DFT results

ordered MoS₁.₂₅Te₀.₇₅ (P3m1), neutral missing Mo atom (VMo) (site 1 of 4), 36-atom supercell, elemental reference states by r2SCAN+D3(BJ) → ΔE_f 4.14 eV